PBEsol predicts that orthorhombic RaBa3N [#63] has a crystal density of 4.41 g/cm^3 and a total DOS at the Fermi energy of 1.36 per eV per atom.
r²SCAN+rVV10 gives tetragonal SrPdPtAs2 [#119] a crystal density of 9.02 g/cm^3, an energy relative to the most stable decomposition products of 100 meV/atom, a cohesion energy of 4.53 eV per atom and a total DOS at the Fermi energy of 0.37 per eV per atom.
r²SCAN+rVV10 gives HgF2·H2O [Cm] a crystal density of 6.34 g/cm^3, an energy relative to the most stable decomposition products of 63 meV/atom and a cohesion energy of 2.98 eV per atom.
r²SCAN+rVV10 gives TiS [P-6m2] a crystal density of 4.51 g/cm^3, an energy relative to the most stable decomposition products of -149 meV/atom, a cohesion energy of 5.69 eV per atom and a total DOS at the Fermi energy of 0.14 per eV per atom. In the lab, TiS (hexagonal, P63/mmc) shows a density of 4.46 g/cm³ (theoretical density).
r2SCAN gives hexagonal Re2Ga [#194] a crystal density of 16.72 g/cm^3, an energy relative to the most stable decomposition products of -24 meV/atom, a cohesion energy of 6.06 eV per atom and a total DOS at the Fermi energy of 0.49 per eV per atom.
PBEsol predicts that Sc2Rh3In [P-3m1] has a crystal density of 8.85 g/cm^3 and a total DOS at the Fermi energy of 0.24 per eV per atom.
r2SCAN gives hexagonal Ti3S4 [#176] a crystal density of 3.40 g/cm^3, an energy relative to the most stable decomposition products of -20 meV/atom, a cohesion energy of 5.36 eV per atom and a total DOS at the Fermi energy of 0.27 per eV per atom. When Ti3S4 (phase not stated) is measured, the density is 3.75 g/cm³.
r2SCAN predicts that tetragonal ZrNb2B2 [#127] has a crystal density of 7.43 g/cm^3, a cohesion energy of 6.76 eV per atom and a total DOS at the Fermi energy of 0.51 per eV per atom.
r²SCAN+rVV10 predicts that cubic K2Sn2O3 [#199] has a crystal density of 4.26 g/cm^3, an energy relative to the most stable decomposition products of -50 meV/atom and a cohesion energy of 4.11 eV per atom. As measured, K2Sn2O3 (rhombohedral, R-3m) has a density of 3.98 g/cm³.
r2SCAN gives Ba4Pd3ZnP4 [R3] a crystal density of 6.04 g/cm^3, a cohesion energy of 3.99 eV per atom and a total DOS at the Fermi energy of 0.712 per eV per atom.
rev-vdW-DF2 gives K2NaZn3P3 [P-62m] a crystal density of 3.11 g/cm^3 and an energy relative to the most stable decomposition products of 25 meV/atom.
r2SCAN gives Mg2TaN3 [C2/c] a crystal density of 7.29 g/cm^3, an energy relative to the most stable decomposition products of 13 meV/atom and a cohesion energy of 5.60 eV per atom.
r2SCAN gives orthorhombic HgCd2PoSe2 [#44] a crystal density of 6.86 g/cm^3, an energy relative to the most stable decomposition products of 56 meV/atom, a cohesion energy of 2.11 eV per atom and a total DOS at the Fermi energy of 0.01 per eV per atom.
r2SCAN predicts that hexagonal ZrNiSb [#186] has a crystal density of 8.19 g/cm^3, an energy relative to the most stable decomposition products of 67 meV/atom, a cohesion energy of 4.96 eV per atom and a total DOS at the Fermi energy of 0.39 per eV per atom.
PBEsol predicts that LiCuZn [Imma] has a crystal density of 5.36 g/cm^3 and a total DOS at the Fermi energy of 0.38 per eV per atom.
PBEsol gives monoclinic TbScNb2O8 [#5] a crystal density of 6.22 g/cm^3.
r2SCAN gives monoclinic TlAgHfTe3 [#11] a crystal density of 7.90 g/cm^3, an energy relative to the most stable decomposition products of -15 meV/atom and a cohesion energy of 3.66 eV per atom.
PBE predicts that In2SeS [R-3m] has a crystal density of 5.77 g/cm^3, an energy relative to the most stable decomposition products of 114 meV/atom, a cohesion energy of 2.99 eV per atom and a total DOS at the Fermi energy of 0.54 per eV per atom.
PBEsol predicts that cubic RhIrBeSi [#216] has a crystal density of 11.89 g/cm^3 and a total DOS at the Fermi energy of 0.35 per eV per atom.
r2SCAN gives orthorhombic Li2MgSiS4 [#62] a crystal density of 2.25 g/cm^3 and a cohesion energy of 3.91 eV per atom.
r2SCAN gives cubic spinel Zn2GeO4 [#227] a crystal density of 6.15 g/cm^3, an energy relative to the most stable decomposition products of 44 meV/atom and a cohesion energy of 4.31 eV per atom. In the lab, Zn2GeO4 (R-3) shows a density of 4.823 g/cm³.
r²SCAN+rVV10 predicts that rhombohedral Ba5CaC12O12N12 [#148] has a crystal density of 3.78 g/cm^3, an energy relative to the most stable decomposition products of 1 meV/atom and a cohesion energy of 6.12 eV per atom.
r²SCAN+rVV10 gives BiMgO(BO3) [Pnma] a crystal density of 5.94 g/cm^3 and a cohesion energy of 5.48 eV per atom.
r²SCAN+rVV10 predicts that trigonal Nb4AsPTe4 [#164] has a crystal density of 7.02 g/cm^3, an energy relative to the most stable decomposition products of 84 meV/atom, a cohesion energy of 5.00 eV per atom and a total DOS at the Fermi energy of 0.44 per eV per atom.
r²SCAN+rVV10 gives tetragonal LaLuO2Te [#129] a crystal density of 7.88 g/cm^3, an energy relative to the most stable decomposition products of 35 meV/atom and a cohesion energy of 6.65 eV per atom.
r²SCAN+rVV10 gives rhombohedral K3SnS3 [#148] a crystal density of 2.67 g/cm^3, an energy relative to the most stable decomposition products of 10 meV/atom and a cohesion energy of 3.42 eV per atom.
PBE gives CaMg2Cd2 [P4/mbm] a crystal density of 4.15 g/cm^3, an energy relative to the most stable decomposition products of 79 meV/atom, a cohesion energy of 1.42 eV per atom and a total DOS at the Fermi energy of 0.49 per eV per atom.
r2SCAN predicts that V3Re4Si [Im-3m] has a crystal density of 14.16 g/cm^3, an energy relative to the most stable decomposition products of 34 meV/atom, a cohesion energy of 6.49 eV per atom and a total DOS at the Fermi energy of 0.50 per eV per atom.
r²SCAN+rVV10 predicts that GeAs [P63/mmc] has a crystal density of 5.03 g/cm^3, an energy relative to the most stable decomposition products of 22 meV/atom and a cohesion energy of 3.59 eV per atom. In experiments on GeAs (tetragonal high-pressure phase (distorted NaCl), quenched, I4mm), the density is 6.1 g/cm³ (X-ray density).
r2SCAN predicts that tetragonal Tl2Be5S6 [#115] has a crystal density of 4.58 g/cm^3, an energy relative to the most stable decomposition products of 202 meV/atom and a cohesion energy of 3.98 eV per atom.
r2SCAN gives rhombohedral ZrTiN2 [#166] a crystal density of 6.42 g/cm^3, an energy relative to the most stable decomposition products of 51 meV/atom and a total DOS at the Fermi energy of 0.40 per eV per atom.
PBEsol gives CsTaB2O6 [Amm2] a crystal density of 4.90 g/cm^3.